Calculated properties

With r²SCAN, we obtain for monoclinic intermetallic Sc4Cu2In5 (P2/m) a Sc 3d partial density of states at the Fermi level per eV per Sc atom of 0.78, a Cu 3d partial density of states at the Fermi level per eV per Cu atom of 0.087, an In 5s partial density of states at the Fermi level per eV per In atom of 0.029 and an In 5p partial density of states at the Fermi level per eV per In atom of 0.28.